First-principles data

Cl_O in low-density a-InGaZnO₄ (4.75 g/cm³), O site with d(O–Zn) = 2.06 Å and d(O–In) = 2.07, 2.09 Å in the defect-free cell, εF at CBM, μ = ½E(Cl₂) and ½E(O₂)
functional: HISS
remark: a learned potential made the glass; not checked against measurements; one site in one model
formation energy in charge state +1: 1.17 eV

interstitial molecular N₂ in amorphous In-Ga-Zn-O with In:Ga:Zn of 3:2:1, adjacent to a void, where the 0 charge state is an intact N₂ molecule with one N coordinated to no cation and the other to In at 2.63 Å, EF at the conduction band edge, with respect to gaseous N₂
functional: DFT-r2SCAN
remark: a learned potential made the glass; not checked against measurements; without dispersion; one site in one model
formation energy in charge state 0: 0.89 eV

an interstitial N2 molecule in amorphous Ga-Zn oxide (Ga:Zn = 1:1), at a site beside a void where it rests at charge 0 as an N2 molecule, with N bonded to no metal, and N bonded to no metal, Fermi level at the conduction band minimum, against N2 gas
functional: DFT-r2SCAN
remark: a learned potential made the glass; not checked against measurements; without dispersion; one site in one model
formation energy in charge state 0: 0.68 eV

O vacancy close to the GaN(0001)/Al₂O₃ interface, 1.1 Å into the amorphous Al2O3 from interface 1, the Ga face, (0001), of GaN against Al2O3, at a site bonded to 2 Al + 1 Ga, Fermi level at the VBM of GaN, against O2 molecules
functional: HISS
remark: one site in one model; includes a wider rearrangement of the stack; a lower structure may be missing; not checked against measurements
defect formation energy in charge state +2: 0.17 eV

CCHCCHC adsorbed on Ru(0001) with an O precoverage of 9.8 nm⁻², slab cell with a surface area of 1.02 nm²
functional: rev-vdW-DF2
remark: this method missed its lab check on clean surfaces; the layer rearranges into a higher form than its reference, and a lower one may exist
E_form using CH₄ gas and H₂ gas as references: 6.93 eV
change in E_ads with respect to the pristine surface (positive = less strongly bound): 1.95 eV

Ta(NH)Br₂ on N-terminated ε-TaN(10-11)
functional: rev-vdW-DF2
remark: this method missed its lab check
energy of formation from Ta(s), HBr(g), NH₃(g) and H₂(g): -5.80 eV

atomic Si adsorbed on Ni/Si-terminated NiSi(010) (axes b < a < c)
functional: optB88-vdW//rev-vdW-DF2
remark: the same calculation in rev-vdW-DF2 missed its lab check
E_form using SiH₄ gas and H₂ gas as references: -0.34 eV

F on O's site in amorphous In-Ga oxide (In:Ga = 2:1), at an O site originally bonded to In at 2.08 Å, In at 2.14 Å, In at 2.15 Å, In at 2.40 Å, Fermi level at the conduction band minimum, against ½F2 and ½O2
functional: DFT-HSE06
remark: a learned potential made the glass; not checked against measurements; one site in one model
formation energy in charge state +1: -1.51 eV
formation energy in charge state -1: 1.50 eV

CH₃C(O)CHC(CH₂)O on Mo(321)
functional: rev-vdW-DF2
remark: this method missed its lab check
ΔEf (vs. CH₄(g), H₂O(g), H₂(g)): 2.02 eV

F on O's site in amorphous In-Ga-Zn oxide (In:Ga:Zn = 2:1:2), at an O site originally bonded to Zn at 1.93 Å, Zn at 1.93 Å, In at 2.16 Å, In at 2.22 Å, Fermi level at the conduction band minimum, against ½F2 and ½O2
functional: DD-PBE0
remark: a learned potential made the glass; not checked against measurements; one site in one model; includes a lasting rearrangement of the glass
formation energy in charge state -1: 0.79 eV

a-InGaZnO (In:Ga:Zn = 10:1:1) with one O atom replaced by F, originally four-coordinate O site, 1.97 Å to Zn, 2.13 Å to In, 2.15 Å to Ga, 2.21 Å to In, Fermi level at the bottom of the conduction band, ½F₂ and ½O₂ as references
functional: DFT-HSE06
remark: a learned potential made the glass; not checked against measurements; one site in one model
formation energy in charge state +1: -1.66 eV

Al(dmap)Cl adsorbed on Al/Ni-terminated NiAl(110), dmap: 1-dimethylamino-2-propoxide
functional: rev-vdW-DF2
remark: this method missed its lab check
formation energy (against Al(s), CH4(g), H2O(g), NH3(g), HCl(g) and H2(g)): -0.03 eV

CHNH2 adsorbed on Hf/N-terminated HfN(100)
functional: optB88-vdW//rev-vdW-DF2
remark: the same calculation in rev-vdW-DF2 missed its lab check
ΔEf (vs. CH₄(g), NH₃(g), H₂(g)): 1.42 eV

Co(CH2CHCH2)(CO)2 adsorbed on Si-terminated CoSi2(111)
functional: RPBE//rev-vdW-DF2
remark: the same calculation in rev-vdW-DF2 missed its lab check; some starts fell apart, so it may be short-lived
energy of formation from Co(s), CH₄(g), H₂O(g) and H₂(g): 7.34 eV

F interstitial in amorphous In-Ga-Zn-O (In:Ga:Zn = 1:4:1), site-averaged, EF at the CBM, relative to ½F₂
functional: DFT-HSE06
remark: a learned potential made the glass; not checked against measurements
formation energy in charge state -1: -3.40 eV

Sc(cyclo[CCHCHCHCH])Cp2 adsorbed on Sc/Si-terminated ScSi(010) (axes c < a < b)
functional: r2SCAN+rVV10//rev-vdW-DF2
remark: the same calculation in rev-vdW-DF2 missed its lab check
formation energy w.r.t. Sc(s) + CH₄(g) + H₂(g): 14.27 eV